Simulation summary

Formula & Space group & measured & Method & Largest atomic moment [μB] & Magnetisation [T] & Lead of parallel spins over the best other order [meV per magnetic atom] \\
\hline
Cr2S3 & C2/m & Cr2S3 (β, R-3): ordered moment = 1.36 μB (for Cr, 4.2 K, Cr II site) & r²SCAN+rVV10 & 2.77 & 0.00 & -25.3 \\